We ran RPBE on r2SCAN geometries on a Zr dopant on a Rh site (ZrRh) in AlRh [Pm-3m] (remark: not checked against measurements; may not be converged with the cell's size) and found that its heat of solution of zirconium (references: bulk Zr and bulk Rh) is 3.05 eV.
We ran DFT-r2SCAN on Zr on Al's site in PtAl2 [Fm-3m] (rich limits set by the pure elements or spontaneous vacancies, ignoring other compounds) (remark: not checked against measurements) and found that its defect formation energy of dissolved Zr, Pt-rich chemical potentials, bulk Zr reference is -0.98 eV and its defect formation energy of dissolved Zr, Al-rich chemical potentials, bulk Zr reference is 0.47 eV.
We ran DD-PBE0 on r2SCAN geometries on an additional nickel atom in the amorphous La2Si2O7 matrix (in charge state +3, EF = (E_VBM + E_CBM)/2, averaged over the most favourable site per cell) (remark: not checked against measurements; a learned potential made the glass; the glass settled further in some cells) and found that its insertion energy relative to an isolated Ni atom is -0.99 eV.
We ran RPBE on r2SCAN geometries on Fe on Al's site in Ta2AlC [P63/mmc] (remark: not checked against measurements) and found that its heat of solution of iron (references: bulk Fe and bulk Al) is 0.98 eV.
When interstitial Na in VN [P-6m2] is calculated with optB86b-vdW on r2SCAN geometries (remark: not checked against measurements; a structure wasn't relaxed in its final electronic state), the Na defect formation energy (reference: elemental bulk Na) is 11.50 eV.
When Sc on Si's site in NbSi2 [P6222] (rich limits set by the pure elements or spontaneous vacancies, ignoring other compounds) is calculated with DFT-r2SCAN (remark: not checked against measurements), the defect formation energy of dissolved Sc, Nb-rich chemical potentials, bulk Sc reference is 0.45 eV and the defect formation energy of dissolved Sc, Si-rich chemical potentials, bulk Sc reference is 1.25 eV.
We ran RPBE on r2SCAN geometries on a Cd dopant on a Mo site (CdMo) in MoSi2 [I4/mmm] (Δμi ≤ 0 and vacancy E_f ≥ 0 as the only bounds on the rich limits, no limits from other compounds) (remark: not checked against measurements; may not be converged with the cell's size) and found that its defect formation energy of dissolved Cd, Mo-rich chemical potentials, bulk Cd reference is 4.86 eV and its defect formation energy of dissolved Cd, Si-rich chemical potentials, bulk Cd reference is 3.48 eV.
When one B atom captured by the Ta monovacancy in TaN [P-62m] (energetically preferred inequivalent Ta site, B surrounded by 2 N, with vacancy formation, relative to α-rhombohedral B and elemental Ta) is calculated with PBEsol on rescaled r2SCAN geometries (remark: not checked against measurements), the energy of solution ΔE_sol (ZPE not included) is 3.93 eV.
When an additional magnesium atom in the amorphous SnO2 matrix (in charge state +2, EF = (E_VBM + E_CBM)/2, averaged over the most favourable site per cell) is calculated with DFT-r2SCAN (remark: not checked against measurements; a learned potential made the glass), the solution energy with respect to elemental bulk Mg is -6.44 eV and the insertion energy relative to an isolated Mg atom is -8.15 eV.
When a Be dopant on a Ta site (BeTa) in Ta2N [P-31m] (Δμi ≤ 0 and vacancy E_f ≥ 0 as the only bounds on the rich limits, no limits from other compounds) is calculated with PBEsol on r2SCAN geometries (remark: not checked against measurements), the defect formation energy of dissolved Be, Ta-rich chemical potentials, bulk Be reference is 2.30 eV and the defect formation energy of dissolved Be, N-rich chemical potentials, bulk Be reference is 0.72 eV.
When an extra Au atom in amorphous La2O3 (charge +1, Fermi level at mid-gap, mean over cells' lowest sites) is calculated with DFT-r2SCAN (remark: not checked against measurements; a learned potential made the glass; the glass settled further in some cells), the solution energy with respect to elemental bulk Au is 1.04 eV and the insertion energy relative to an isolated Au atom is -2.39 eV.
We ran PBEsol on r2SCAN geometries on Bi on a lattice site (BiW) in W [Pm-3n] (lowest-energy inequivalent site) (remark: not checked against measurements) and found that its Bi defect formation energy (reference: elemental bulk Bi) is 3.45 eV.